Computed values

At the ωB97M-V//ωB97X-D3(BJ) level, gaseous BMeI2 (name: diiodo(methyl)borane) shows a vertical ionization potential of 9.31 eV.
At the PBEsol ΔSCF on r2SCAN+rVV10 geometries level, an N atom (in C6H18N3Si; bonded to 2 C and Si, and to Co of the surface; one of 2 alike) of reacted SiH(NMe2)3 (split into C6H18N3Si (on Co) and H (on Co)) on bare Co(0001) surface (adsorbate coverage of 1.19 per nm²) (remark: its lab check passed, but had no case like this; other products may be lower) shows a N 1s core-level binding energy (CLBE, Fermi-level reference, aligned to one measured peak) of 398.89 eV.
According to LAK on r2SCAN geometries, an O atom (bonded to 2 In, 1 Ga and 1 Zn; 2.58 Å from the defect) at an O vacancy (charge 0; the missing O was bonded to 3 In and 1 Ga; nearest metals Ga at 1.7 Å, In at 2.2 Å, In at 2.5 Å, In at 2.6 Å and Zn at 3.1 Å) in a-In–Ga–Zn–O with cation ratio In:Ga:Zn = 1:3:2 (remark: such values missed their lab check; a learned potential made the glass) has a C_Q (e²qQ/h) of ¹⁷O of 3.43 MHz.
At the r2SCAN+rVV10 on rescaled rev-vdW-DF2 geometries level, substitutional Mg at the Al site 2.1 Å below the Al/Co-terminated CoAl(110) surface (remark: the same calculation in rev-vdW-DF2 missed its lab check on pure metals; the slab may have a lower magnetic state) shows a substitution energy of Mg for Al relative to bulk Mg and bulk Al of 1.80 eV and a ΔE_seg (this site minus the equivalent site at 4.1 Å depth) of 0.16 eV.